Computed values

We ran r2SCAN on P on Al's site in alpha-Al2O3 (space group R-3c) (net spin 1 μB at charge +1 and 0 μB at charge 0) (remark: one charge is never the lowest (negative U); such energies were too low in their lab check) and found that its vertical emission energy for radiative capture of an electron by the defect in charge state +1 is 1.66 eV, its vertical optical ionization energy, electron to the conduction band, initial charge state 0 is 5.10 eV, its Eem for hole capture at q = 0 (vertical, if radiative) is 2.05 eV and its vertical valence-band-to-defect transition energy, initial charge +1 is 5.49 eV.
When gaseous Hf(NMe2)3(OMe) (name: tris(dimethylamido)(methoxo)hafnium) is calculated with ωB97M-V without VV10//ωB97X-D3(BJ), the net dipole moment is 0.37 D.
We ran r2SCAN on a Ga atom (bonded to 4 O; 3.89 Å from the defect) at an O vacancy holding one H (charge -1; as H on metal; the missing O was bonded to 1 In and 2 Ga; nearest metals Ga at 1.6 Å, In at 2.3 Å, Ga at 2.6 Å, Zn at 3.5 Å and Ga at 3.5 Å) in low-density amorphous InGaZnO4 (5.53 g/cm³) (remark: such values missed their lab check; a learned potential made the glass; metals trap two of the electrons, and in HSE06 such forms are almost never as stable as charge +1; includes a lasting rearrangement of the glass) and found that its nuclear quadrupole coupling constant C_Q of ⁷¹Ga is -14.9 MHz and its quadrupolar asymmetry is 0.38.
We ran r2SCAN+rVV10 on zinc blende Al0.75Sc0.25N with O on 6.25% of the anion sites and compensating vacancies on 2.08% of the cation sites (stress-free, one quasi-random Al35Sc12N45O3 cell) and found that its Q_Bader(Al), mean is 2.49 e, its Q_Bader(Sc), mean is 1.88 e, its Q_Bader(N), mean is -2.32 e and its Q_Bader(O), mean is -1.68 e.
When a loss peak (mostly the Si-H stretch of SiH bonded to three Si) in the infrared difference spectrum (after less before, reacting groups only, field normal to the surface, 20 cm-1 line width) of the step PH3(g) → PH2* + H* (at two bonded surface atoms (bare Si and bare Si)) on otherwise H-saturated Si(110) surface (1.3 nm² surface cell) is calculated with r2SCAN+rVV10 (remark: the product may have lower forms), the ω_harm is 2139 cm^-1.
We ran r2SCAN-D4//PBE0-D3(BJ) on the gas-phase reaction SnH3(OH) → SnH2 + H2O (remark: not checked against measurements) and found that its reaction enthalpy change, ΔH_rxn (298 K) is 101.9 kJ/mol.
When a P substitutional on Zr in polar orthorhombic O2Zr is calculated with HSE06 (remark: this method missed its lab check), the highest stable charge state is 1 e and the lowest stable net charge is -1 e.
We ran rev-vdW-DF2 on SiClI3 adsorbed on Si-terminated ZrSi2(021) (axes c < a < b) (remark: some starts fell apart, so it may be short-lived) and found that its nearest-neighbour I_ads–Zr_surf distance is 3.16 Å, its d(Cl–Si) in the adsorbate is 2.08 Å and its largest Si-I bond length inside the adsorbate is 2.66 Å.
We ran HSE06 on H at an interstitial site complexed with H at an interstitial site in baddeleyite-type HfO2 (spin-polarized, total moment 0 μB at charge state +2 and 1 μB at charge state +1) (remark: one charge is never the lowest (negative U); the pair isn't bound at some charges) and found that its generalised configuration coordinate offset ΔQ between the +2 and +1 charge states is 2.23 amu^½ Å and its maximum atomic displacement between charge states +2 and +1 is 0.19 Å.
When the gas-phase dissociation Hmmp → CH3OCH2C(CH3)2 + OH (parent molecule: 1-methoxy-2-methyl-2-propanol) is calculated with CCSD(T)//ωB97X-D3(BJ) (remark: not checked against measurements), the BDE(0 K) is 4.17 eV.
When an O atom (bonded to V; accepting an H bond from O) of intact adsorbed VOCl3 on (101) face of alpha-cristobalite SiO2 carrying 4.9 hydroxyls per square nanometre as single silanols (adsorption density 0.61 nm⁻²) is calculated with HSE06 ΔSCF on r2SCAN+rVV10 geometries (remark: not checked against measurements), the ΔBE(O 1s) vs. O bonded to V in VOCl3(g) is -0.89 eV.
We ran rev-vdW-DF2 on MoOCl4 adsorbed on Mo(110)-(2×1)-O with 0.5 ML O in threefold hollows (not dissociated, surface concentration 0.89E14 cm-2) (remark: partly dissociated, with a bond stretched by over 18%; at best metastable, as a reacted form is lower in r2SCAN+rVV10) and found that its shortest interfacial O-Mo bond, adsorbate O to substrate Mo is 2.06 Å.